ordered Zr2CTe0.5Se0.5 (P-6m2, #187), (10-11) facet, terminated by Zr over C and, on the other side, terminated by Se over Zr and C / DFT-r2SCAN / surface energy γ̄ (mean of top and bottom surfaces) 1.63 J/m^2 / mean tensile surface stress averaged over in-plane directions 1.5 N/m
Ti2CO (R3m, #160), (10-11) facet, terminated by Ti over O and, on the other side, terminated by Ti over C / DFT-r2SCAN / surface energy γ̄ (mean of top and bottom surfaces) 2.43 J/m^2 / mean tensile surface stress averaged over in-plane directions 1.5 N/m
Cu2ZnSnSe3S (P1, #1), (1-10) facet, terminated by CuSnSeS over CuSe and, on the other side, terminated by ZnSe over CuSe / DFT-r2SCAN / surface energy γ̄ (mean of top and bottom surfaces) 0.49 J/m^2 / mean tensile surface stress averaged over in-plane directions 0.5 N/m
BaAl4S7 (Pmn21, #31), (100) facet, terminated by BaS over AlS2 and, on the other side, terminated by AlS2 over Al2S2 / DFT-r2SCAN / surface energy γ̄ (mean of top and bottom surfaces) 0.59 J/m^2 / height of occupied surface states above the valence-band maximum (VBM) 0.65 eV / unoccupied surface-state position below the conduction band edge 0.31 eV / mean tensile surface stress averaged over in-plane directions 0.0 N/m
CaAu4Si2 (Cmmm, #65), (001) facet, terminated by Au2Si2 over CaAu2 and, on the other side, terminated by CaAu2 over Au2Si2 / DFT-r2SCAN / surface energy γ̄ (mean of top and bottom surfaces) 0.93 J/m^2 / mean tensile surface stress averaged over in-plane directions 2.5 N/m
Mn3GeC (I4/mcm, #140), (101) facet, terminated by Mn over MnGe and, on the other side, terminated by C over Mn / DFT-r2SCAN / surface energy γ̄ (mean of top and bottom surfaces) 1.84 J/m^2 / mean tensile surface stress averaged over in-plane directions 0.5 N/m
LiLa2ReO6 (P21/c, #14), (001) facet, terminated by 2 O over LiRe and, on the other side, terminated by La2O2 over 2 O / DFT-r2SCAN / surface energy γ̄ (mean of top and bottom surfaces) 1.02 J/m^2 / mean tensile surface stress averaged over in-plane directions 0.8 N/m
Zr2S (Pnnm, #58), (110) facet, terminated by Zr2S over Zr and, on the other side, terminated by S over Zr / DFT-r2SCAN / surface energy γ̄ (mean of top and bottom surfaces) 1.55 J/m^2 / mean tensile surface stress averaged over in-plane directions 1.0 N/m
Zr3CoNiPdAl3 (P-6, #174), (10-10) facet, terminated by Al over NiAl and, on the other side, terminated by Pd over Zr / DFT-r2SCAN / surface energy γ̄ (mean of top and bottom surfaces) 2.07 J/m^2 / mean tensile surface stress averaged over in-plane directions 1.2 N/m
Mg2In3Sn3 (Pmmm, #47), (010) facet, terminated by In3Sn over Mg2Sn2 and, on the other side, terminated by Mg2Sn2 over In3Sn / DFT-r2SCAN / surface energy γ̄ (mean of top and bottom surfaces) 0.37 J/m^2 / mean tensile surface stress averaged over in-plane directions 0.7 N/m
Sr4ZnIn3 (P4/mmm, #123), (100) facet, terminated by 4 Sr over ZnIn3 and, on the other side, terminated by ZnIn3 over 4 Sr / DFT-r2SCAN / surface energy γ̄ (mean of top and bottom surfaces) 0.81 J/m^2 / mean tensile surface stress averaged over in-plane directions 0.2 N/m
Mn3Ge5 (P-4n2), (103) surface, ending in half a plane of Ge over Ge, Ge and Mn3Ge and, on the other side, ending in half a plane of Ge over Ge and Ge / DFT-r2SCAN / surface energy γ̄ (mean of top and bottom surfaces) 0.88 J/m^2 / mean tensile surface stress averaged over in-plane directions 0.3 N/m